According to DFT-r2SCAN, orthorhombic ordered Fe₂Si₁.₅Ge₁.₅ [C222] (+0.75% uniaxial strain parallel to [001]) has a volume of 12.6 Å³ per atom.
According to GW (G0W0@r2SCAN), monoclinic FSe₂ [C2/m] has a theoretical band gap of 0.76 eV.
According to PET-OMat-S (machine-learned potential), trigonal Pd₂SbTe₃ [P3̄m1] has a volume of 25.1 Å³ per atom.
According to MACE-MPA-0 (machine-learned potential), tetragonal iron bismuth oxide (FeBiO₄) [I4₁/a] (6 GPa) (remark: doubtful: this method may have relaxed the cell to another structure than the given one) has a volume of 11.3 Å³ per atom.
According to MACE-MPA-0 (machine-learned potential), trigonal niobium cobalt nickel silicide (NbCo₂NiSi₅) [P3m1] has a shear modulus (Hill average) of 61.49 GPa, a Young's modulus (Hill average) of 165.1 GPa, an elastic constant C11 of 256.4 GPa, an elastic constant C12 of 119.0 GPa, an elastic constant C13 of 138.3 GPa and an elastic constant C33 of 270.9 GPa.
At the DFT-PBEsol level, rhombohedral ordered Cd₀.₂₅Zn₀.₇₅Se₀.₇₅Te₀.₂₅ [R3m] shows a volume of 25.1 Å³ per atom.
At the mBEEF level, cubic Kr [Fm3̄m] (6 GPa) (remark: doubtful) shows a hole mass (harmonic mean over directions) of 1.185 m_e.
At the BLYP level, rhombohedral potassium indium barium bromide (KInBa₂Br₆) [R3] shows a hole mass (harmonic mean over directions) of 6.088 m_e.